Computed values

Bi2PbK2 (#72) | vdW-DF2 | computed band gap: 0.00 eV
Nb2LuLaO8 (#8) | HSE06 hybrid DFT | computed band gap: 4.33 eV
AlPt2TiCa (#119) | HISS | computed band gap: 0.00 eV
MgSe (#136) | evGW@r²SCAN | computed band gap: 4.90 eV; vs experiment: MgSe (zincblende, F-43m): band gap 4.0 eV
In2ScYN4 (#25) | DFT (PBEsol) | computed band gap: 1.42 eV
Pb3Se4 (#12), lattice fixed to that of Sn3Se4 | HSE12s+SOC | computed band gap: 0.00 eV
ordered PbSe0.8Te0.2 (#160), lattice fixed to that of Hg5Se4Te | r²SCANh+SOC | computed band gap: 0.17 eV
Ba2CoGa (R3m) | MS-B86bl | computed band gap: 0.00 eV
pyrochlore Ti2Lu2O7, under uniaxial strain of -1% in the [001] direction | HSE06 hybrid DFT | computed band gap: 4.28 eV
ZrP2O6F2 (#164), +3% (0001) biaxial strain, out-of-plane dimension fixed | B3LYP | computed band gap: 5.91 eV
HfCaN2 (#166) | DFT (PBEsol) | computed band gap: 0.00 eV
InAg2PdCo (#156) | HSE06 hybrid DFT | computed band gap: 0.00 eV